DFT results

Calculations on Hf(CH3O) adsorbed on Si-terminated HfSi(210) (axes b < c < a) with RPBE//rev-vdW-DF2 (remark: the same calculation in rev-vdW-DF2 missed its lab check) yield a formation energy relative to Hf(s), CH4(g), H2O(g) and H2(g) of 0.83 eV.

Calculations on Al(N(CH3)2)(EtCp) adsorbed on Al/Ru-terminated RuAl(110) with rev-vdW-DF2 (remark: this method missed its lab check; an adsorbate's ring lies on the surface, and has nearly left its metal; some starts fell apart, so it may be short-lived) yield a formation energy relative to Al(s), CH4(g), NH3(g) and H2(g) of 5.41 eV.

With RPBE//rev-vdW-DF2, we obtain for Ni(CH2CHCH2)Cp adsorbed on Ni-terminated δ-Ni2Si(100) (axes b < a < c) precovered with 2.9 N(CH3)2 per nm² (1.05 nm² cell) (remark: the same calculation in rev-vdW-DF2 missed its lab check on clean surfaces) a ΔEf (ref. gaseous Ni(C3H5)(C5H5)) of 1.49 eV.

Calculations on Rh(CH2CHCHCH)Cp adsorbed on Rh(100) with r²SCAN+rVV10//rev-vdW-DF2 (remark: the same calculation in rev-vdW-DF2 missed its lab check; an adsorbate's ring lies on the surface, and has nearly left its metal) yield a reaction energy of formation from solid rhodium, gaseous CH4 and gaseous H2 of 7.73 eV.